First-principles data

Formula & Space group & Case & Functional & Remark & Result \\
\hline
Pb$_8$Sn$_2$Se$_3$S$_3$Te$_4$ & Amm2 & - & r2SCAN meta-GGA & - & hole effective mass m$_h$* harmonically averaged over directions 0.213 m_e \\
Na$_4$SiCN$_4$ & C2/m & - & r2SCAN meta-GGA & doubtful & hole effective mass m$_h$* harmonically averaged over directions 2.285 m_e \\
Ba2SiO2S2 & P21/m & - & MS-PBEl & - & hole effective mass m$_h$* harmonically averaged over directions 1.338 m_e \\
HfMo$_2$O$_8$ & P$\bar{3}$m1 & atomically thin sheet, 1 layer & LAK & doubtful & hole effective mass m$_h$* harmonically averaged over directions 5.904 m_e \\
SrCa$_3$Se$_4$ & Imma & - & SOGGA & - & hole effective mass m$_h$* harmonically averaged over directions 0.373 m_e \\
GaAl2In3P3Sb3 & Pmm2 & - & TM & doubtful: the gap is so narrow that the bands may be inverted & hole effective mass m$_h$* harmonically averaged over directions 0.249 m_e \\
BaCaZnP$_2$ & Cmc2$_1$ & - & r2SCAN meta-GGA & - & hole effective mass m$_h$* harmonically averaged over directions 0.359 m_e \\
Ag$_2$GaBS$_4$ & C2 & - & HSE06 hybrid DFT & - & hole effective mass m$_h$* harmonically averaged over directions 0.809 m_e \\
KAl2NbO6 & C2/c & - & DFT-LDA & doubtful & hole effective mass m$_h$* harmonically averaged over directions 4.195 m_e \\
Sr$_4$PoS$_3$ & Pm$\bar{3}$m & - & SG4 & - & hole effective mass m$_h$* harmonically averaged over directions 0.365 m_e \\
Al5P2Sb3 & I-4m2 & - & DFT-LDA & - & hole effective mass m$_h$* harmonically averaged over directions 0.217 m_e \\
K4AuCuAs2 & C2/m & - & r2SCAN meta-GGA & - & hole effective mass m$_h$* harmonically averaged over directions 1.710 m_e; arithmetic mean of the Voigt and Reuss shear moduli 12.02 GPa; Young's modulus (Voigt–Reuss–Hill average) 30.99 GPa; Poisson's ratio (Hill) 0.289; longitudinal wave velocity of the polycrystalline aggregate 3.126 km/s; polycrystalline shear wave velocity 1.704 km/s \\
Al$_3$GaGe$_4$O$_{14}$ & P1 & - & r2SCAN meta-GGA & doubtful & hole effective mass m$_h$* harmonically averaged over directions 4.901 m_e \\
As$_4$SO$_3$ & P1 & - & rVV10 & doubtful: the gap is so narrow that the bands may be inverted & hole effective mass m$_h$* harmonically averaged over directions 0.669 m_e \\
Cs$_5$HF$_4$ & I4/m & - & PBEsol+D3(BJ) & doubtful & hole effective mass m$_h$* harmonically averaged over directions 1.681 m_e \\
Sr3VPO8 & R3m & - & DFT (PBEsol) & doubtful & hole effective mass m$_h$* harmonically averaged over directions 2.362 m_e \\